With LC-ωPBE-D3(BJ)/SMD//B3LYP-D4, we obtain for HF/HCl attack on the Si–O bond of Si(NH2)2(OH)–OSiH3 (SiON cluster model) in water (reactants plus 3 explicit H2O, preformed etchant complex conc. 1 M, associative mechanism) (remark: this method missed its lab check; probably overstates the barrier, as another protonated group would leave first; another path, with a much lower barrier, may be taken instead) a Gibbs energy barrier at 25 °C (largest rise from the reactants or any minimum reached first) of 33.7 kJ/mol and a log10 of the Eyring rate per bond in s⁻¹ (25 °C, 1 mol/L of preassociated etchant) of 6.9.

Calculations on the reaction IrCp(CO)2* + O* → Ir(CO)2* + cyclo[CH(O)CHCHCHCH]* on Ir(111) with harmonic transition-state theory on RPBE//rev-vdW-DF2 (remark: an adsorbate's ring lies on the surface, and has nearly left its metal; the saddle is only one stage's, and another may be higher; DFT didn't follow the whole path) yield a log10 of the forward rate constant in s⁻¹ (200 °C, per site at unit coverages) of -0.6, a log10 of the forward rate constant in s⁻¹ (300 °C, per site at unit coverages) of 1.9 and a log10 of the forward rate constant in s⁻¹ (400 °C, per site at unit coverages) of 3.7.

With CCSD(T)//ωB97X-D3(BJ), we obtain for the gas-phase dissociation InMe2(iBu) → InMe(iBu) + CH3 (remark: not checked against measurements) a bond dissociation energy at 0 K of 2.72 eV.

Calculations on an O atom (bonded to 4 Zn; 2.82 Å from the defect) at an O vacancy holding one H (charge +1; as H on metal; the missing O was bonded to 1 Ga and 3 Zn; nearest metals Ga at 1.8 Å, Zn at 2.0 Å, Zn at 2.3 Å, Zn at 3.1 Å and Ga at 3.4 Å) in amorphous GaZnO_x (Ga/Zn = 1/2) with DFT-r2SCAN (remark: not checked against measurements; a learned potential made the glass; includes a lasting rearrangement of the glass; without the cell's charged background, about 0.2 eV higher per unit of positive charge; with the core hole its sign may differ) yield an initial-state O 1s binding-energy shift (relative to its element's mean in the defect-free film) of 0.04 eV and an initial-state O 1s binding-energy shift (relative to the same atom without the defect) of 0.19 eV.

With r²SCAN ΔSCF on r²SCAN+rVV10 geometries, we obtain for an O atom (bonded to 3 Ga of the surface) of reacted N2O (split into N2 (with no bond to the surface) and O (on Ga)) on bare GaAs(110) (coverage 0.74 per nm²) (remark: its lab check passed, but had no case like this; other products may be lower) a core-level O 1s binding energy (from the vacuum level of the adsorbate-free surface, calibrated to one measured line) of 535.09 eV.

Calculations on a shorted capacitor of wurtzite Al0.67Sc0.33N (0001) between Pt(111) electrodes (8 cation planes thick, ordered alloy with zigzag chains of the rarer cation, fcc Pt strained to fit the film, abrupt single-domain model, polarized from bottom to top, with one N vacancy in the layer of cation plane 7 from the bottom, one per 55 Å², neutral cell) with spin-polarized r²SCAN+rVV10 on geometries relaxed without spin (remark: not checked against measurements) yield a vacancy formation energy (relative to N2 at 0 K, uncorrected) of 3.79 eV.

With DFT (LDA), we obtain for a perovskite cell of 8 CaTiO3 units with co-substitution of 4 Ca by Bi and 4 Ti by Sc (single SQS, fully relaxed, space group Cc, pseudocubic a ≤ b ≤ c) (remark: the same calculation in r2SCAN+rVV10 missed its lab check; the perovskite cell's tilts and polarity may come from its cation order; the cell is polar, so this may be a frozen ferroelectric's response) a soft-mode frequency along a of 76 cm-1, a soft-mode frequency along b of 76 cm-1, a soft-mode frequency along c of 46 cm-1, a soft-mode share of the ionic permittivity along a of 0.10, a soft-mode share of the ionic permittivity along b of 0.10 and a soft-mode share of the ionic permittivity along c of 0.28.

With DD-PBE0 on HSE06 geometries, we obtain for the O vacancy neighboring a F atom occupying an O lattice site in A-type lanthana (charge -3, spin 1, on the O site with 6 La at a mean 2.73 Å and the O site with 4 La at a mean 2.39 Å, about C1 symmetry, nucleus: La with 6 O at 2.41 to 3.16 Å, 3.75 Å from the atom with the most spin) (remark: the ground state is unsure) a net spin on the atom (in its Voronoi cell) of 0.230 electrons.

With rev-vdW-DF2, we obtain for HCHO adsorbed on Mo(110) precovered with 2.3 (Cp) per nm² (1.75 nm² cell) (remark: this method missed its lab check on clean surfaces; the clean surface's cell may differ in width) a change in adsorption energy from the clean surface (positive if weaker) of 0.04 eV.

Calculations on interstitial hydrogen close to the interface between HfO2 and GaN(0001) (N-face (000-1) GaN against HfO2, interface 2, 0.1 Å into the GaN, neighbours 1 N (charge +1) or 2 Hf (charge -1)) with TASK (remark: one site in one model; one charge is only metastable; the H stays a proton, with its electrons on the stack's own atoms; the same calculation in HSE06 missed its lab check) yield a transition level above valence band of GaN (+1/0) of 3.41 eV.

With harmonic transition-state theory on RPBE//rev-vdW-DF2, we obtain for the elementary step AlH(CH3)2* → Al(CH3)2* + H* on Al3Ta(110) (Al termination) with N(CH3)2 pre-adsorbed at 3.6 per nm² (in-plane cell area 1.4 nm²) a log10 of the reaction probability per collision from the gas (300 °C, if the layer doesn't block it) of -13.3.

With r²SCAN+rVV10, we obtain for one NH3 molecule in non-crystalline As2Se3 (lowest-energy interstitial site of one cell, centre 2.56 Å from the nearest pristine host atom, shortest contact with the host N···As 2.50 Å, static configuration) (remark: a learned potential made the glass) a harmonic wavenumber of the guest with the glass held still (highest mode) of 3530 cm-1, a harmonic wavenumber of the guest with the glass held still (2nd highest mode) of 3490 cm-1, a harmonic wavenumber of the guest with the glass held still (3rd highest mode) of 3380 cm-1, a harmonic wavenumber of the guest with the glass held still (4th highest mode) of 1620 cm-1, a harmonic wavenumber of the guest with the glass held still (5th highest mode) of 1590 cm-1 and a harmonic wavenumber of the guest with the glass held still (6th highest mode) of 1080 cm-1.

With rev-vdW-DF2, we obtain for RhF6* dissociation to RhF5* + F* on Si/Rh(111) with 9.9 Si atoms/nm² (in-plane cell area 1.01 nm²) (remark: further bonds break past the saddle) a Rh-F distance in the transition state (breaking bond) of 2.46 Å, a magnitude of the transition state's imaginary frequency (rigid slab) of 76 cm-1, a net Bader charge on the adsorbate in the transition state of -2.61 e and a zero-point correction to the forward barrier of -0.02 eV.

With LAK on r²SCAN geometries, we obtain for the Ia-3 phase of In2O3 with hydrogen incorporated at 1.04% of its oxygen sites (4.8×10²⁰ dopants per cm³) (periodic neutral impurities, r2SCAN lattice of the undoped host, spin-orbit coupling neglected) (remark: the same calculation in HSE06 missed its lab check) a calculated change in the band gap (undoped host with as many electrons in jellium) of -0.002 eV, a rise of the absorption edge (undoped host with as many electrons in jellium) of 0.820 eV, an optical effective mass (undoped host with as many electrons in jellium) of 0.334 m_e and a unscreened plasma energy (undoped host with as many electrons in jellium) of 1.40 eV.

Calculations on the band of the symmetric N-H stretch of weakly hydrogen-bonded NH2 bonded to two Hf (2 modes per cell) at the reacting site after the step N-H* + HfCl4 → N-HfCl3* + HCl on aminated monoclinic HfO2(001), with 3.8 bridging NH2 and 3.8 bridging OH per nm² (1.1 nm² cell) with rev-vdW-DF2 (remark: the product may have lower forms) yield a mean length of the stretching bonds of 1.026 Å.

With DFT-r2SCAN, we obtain for a Si atom occupying a Zr lattice site neighboring a Mg atom occupying a Zr lattice site in baddeleyite (zirconium dioxide) (charge -2, C1 symmetry, local vibrational mode: the 3rd highest of 3, mainly a stretch of O-Si) (remark: its lab check passed, but had no case like this; the structure may be metastable in r2SCAN) a harmonic wavenumber of 874 cm-1, a harmonic wavenumber (³⁰Si in place of ²⁸Si at the defect's Si) of 868 cm-1 and a harmonic wavenumber (¹⁸O in place of ¹⁶O at an O 1.65 Å from the defect's Si) of 846 cm-1.

With DFT-r2SCAN, we obtain for F in an interstitial position neighboring a Ti atom occupying a Si lattice site in 4H-silicon carbide [P63mc] (4H polytype, +1 charge state, Si site with 4 C neighbors at 1.88–1.89 Å) (remark: such values missed their lab check) an initial-state C 1s binding-energy shift from the perfect crystal (mean over 3 atoms 2.1 Å from the defect's centre) of -0.02 eV, an initial-state C 1s binding-energy shift from the perfect crystal (one atom 2.4 Å from the defect's centre) of 2.17 eV, an initial-state C 1s binding-energy shift from the perfect crystal (one atom 3.0 Å from the defect's centre) of 1.59 eV, an initial-state Si 2p binding-energy shift from the perfect crystal (one atom 3.1 Å from the defect's centre) of 0.31 eV, an initial-state Si 2p binding-energy shift from the perfect crystal (mean over 2 atoms 3.2 Å from the defect's centre, the lower in value of 2 sorts there) of 0.31 eV and an initial-state Si 2p binding-energy shift from the perfect crystal (mean over 3 atoms 3.2 Å from the defect's centre, the higher in value of 2 sorts there) of 0.47 eV.

With r²SCAN+rVV10, we obtain for Nb(110) slab, initially bare, with N surface coverage of 4.3 atoms per square nanometre (surface area of 0.92 nm² per cell) a mean Bader charge (added N bonded to 5 Nb) of -1.64 e and a mean N-Nb bond length (added N bonded to 5 Nb) of 2.190 Å.

With r²SCAN on HSE06 geometries, we obtain for a C atom occupying a N lattice site neighboring a C atom occupying a N lattice site in sinoite (disilicon dinitride oxide) (charge 0, spin 1, about C1 symmetry, nucleus: C with 3 Si at 1.81 to 1.82 Å, part of the defect and with the most spin) a net spin on the atom (in its Voronoi cell) of 0.831 electrons.

With r²SCAN+rVV10, we obtain for one Ca atom on free-standing monolayer 1T-TiS2 with two S vacancies, one in each face and as close as they can be (remark: not checked against measurements; the empty opening is metastable; the highest hop lies on one face, not in the crossing; assumes that the spin changes freely) a barrier to pass through the sheet from where it lands of 1.56 eV.

Calculations on the reaction Zr(CH3COO)2* + 2 F* → Zr vacancy + ZrF2(CH3COO)2(g) at a top Zr atom (originally bonded to 6 F; already out on the surface, 6.4 Å from its lattice site) on m-ZrO2(-111) fluorinated to 18.0 F per nm² (with surface reconstruction, 1.33 nm² surface cell) with HSE06-D3(BJ)//r²SCAN+rVV10 (remark: not checked against measurements; the surface has many rebuilt forms, and lower ones may exist; the surface is metastable, as it has a lower form) yield a desorption energy of the etch product of 3.63 eV.

With PBEsol on HSE06 geometries, we obtain for a Cd atom occupying a Ga lattice site neighboring a Ca atom occupying a Ga lattice site in alpha-gallium nitride (charge +1, spin 3/2, about C1 symmetry, nucleus: Ga with 4 N at 1.91 to 1.94 Å, 5.45 Å from the atom with the most spin) (remark: a state with opposed spins is lower; the ground state is unsure; the isotropic part lacks core polarization) an isotropic ⁶⁹Ga hyperfine coupling a of -26.8 MHz and an axial ⁶⁹Ga hyperfine coupling b (A∥ = a + 2b) of -0.36 MHz.

Calculations on the oxidative addition reaction Mo(C6H6)(CO)2 + H2O → MoH(C6H6)(OH)(CO)2 in the gas phase with ωB97M-V//ωB97X-D3(BJ) (remark: this method missed its lab check on transition metals' reaction enthalpies; the path may end in a higher isomer of the product) yield a reaction enthalpy at 298 K of -55.8 kJ/mol, a Gibbs energy of reaction at 100 °C and 1 bar of -1.9 kJ/mol, a Gibbs energy of reaction at 200 °C and 1 bar of 12.6 kJ/mol, a Gibbs energy of reaction at 300 °C and 1 bar of 26.8 kJ/mol and a Gibbs energy of reaction at 400 °C and 1 bar of 40.9 kJ/mol.

With r²SCAN+rVV10//rev-vdW-DF2, we obtain for the reaction Al(N(CH3)2)F* → AlF* + N(CH3)2* on Al-terminated Ni2Al3(10-11) (remark: this method puts whole depositions too far uphill) a reaction energy (each species adsorbed separately) of -0.11 eV.

With RPBE ΔSCF on r²SCAN+rVV10 geometries, we obtain for a C atom (in C3H7O; bonded to 3 H and C; one of 2 alike) of reacted iPrOH (split into C3H7O (on Ta) and H (on Ta)) on bare θ-TaN(0001), ending in Ta (coverage 1.12 × 10¹⁴ cm⁻²) (remark: not checked against measurements; the surface is metastable, as it has a lower form; other products may be lower) a core-level C 1s binding-energy shift (relative to C bonded to 3 H and C in gaseous iPrOH, a mean over 2 such atoms, after adding the adsorbate-free surface's work function) of -0.83 eV.

Calculations on the band of the antisymmetric Ge-H stretch of GeH3 bonded to Si (2 modes per cell) at the reacting site after the step Ge2H6(g) → GeH3* + GeH3* (at two top atoms that face each other across a trough (bare Si and bare Si)) on otherwise H-saturated Si(110) surface (in-plane cell area of 1.3 nm²) with rev-vdW-DF2 (remark: the product may have lower forms) yield a harmonic wavenumber (intensity-weighted mean) of 2086 cm-1.

With DFT-HSE06, we obtain for an adatom of Ga on free-standing monolayer 2H-MoTe2 (remark: may be a broken-symmetry spin state; such sites, shapes and spins missed their lab check) a net spin moment (charge 0) of 1 μB.

With ωB97M-V/SMD//B3LYP-D4, we obtain for the aqueous cleavage of the Ge-O bond of Ge(OH)3-OSiH3 (a cluster model of SiGe's oxide) by HF2⁻ (1 further explicit water, etchant at 1 mol/L, associative path) (remark: this method missed its lab check; with so few waters the barrier may be far off) a gas-phase electronic part of the Gibbs energy barrier at 25 °C of -118.2 kJ/mol, a continuum solvation part of the Gibbs energy barrier at 25 °C of 72.5 kJ/mol, a zero-point part of the Gibbs energy barrier at 25 °C of 9.2 kJ/mol, a thermal enthalpy part of the Gibbs energy barrier at 25 °C of -3.4 kJ/mol and an entropic (-TΔS) part of the Gibbs energy barrier at 25 °C of 61.1 kJ/mol.

Calculations on the reactant complex of the gas-phase abstraction ScCp2Cl + SiH3 → ScCp2 + SiH3Cl (calculated as a doublet) with ωB97M-V//ωB97X-D3(BJ) (remark: not checked against measurements) yield an enthalpy at 298 K relative to the separated reactants of -38.8 kJ/mol.

Calculations on a C atom (bonded to 3 H and C; one of 4 alike) of intact adsorbed Si(OEt)4 on clean Al(111) (coverage 0.91 × 10¹⁴ cm⁻²) with r²SCAN on r²SCAN+rVV10 geometries yield a Bader charge of C (ground state) of 0.00 e and a range of the initial-state C 1s shifts over the like atoms (highest less lowest) of 0.10 eV.

Calculations on the band of the Mo-Cl stretch of Cl bonded to Mo (one mode per cell) at the reacting site after the step O-MoCl4* + H2O → O-MoCl3(OH)* + HCl (earlier: MoCl5 binds at O-H and loses Cl as HCl) on α-cristobalite SiO2(101) with 4.9 single silanols per nm² (1.6 nm² cell) with r²SCAN+rVV10 (remark: the product may have lower forms) yield a mean length of the stretching bonds of 2.268 Å and a Cartesian force constant between the bond's two atoms (along the bond) of 13.9 eV/Å².

With optB86b-vdW on r²SCAN geometries, we obtain for a Cd atom occupying a Si lattice site in titanium disilicide [Fddd] (chemical-potential range limited by precipitation of the pure elements or by vacancies forming spontaneously, without other compounds as competing phases) (remark: not checked against measurements) a solution energy (Ti-rich, Cd from bulk Cd) of 1.37 eV and a solution energy (Si-rich, Cd from bulk Cd) of 2.20 eV.